First-principles data

1. SiO2 in C2/c, +1.6% uniaxial strain along [001], other dimensions held: PW91 mean electron mass 0.55 electron masses [experimental value: SiO2 (amorphous): electron mass 0.5 m_e (film, tunnelling effective mass, thermally grown thin oxide, Fowler-Nordheim tunnelling)]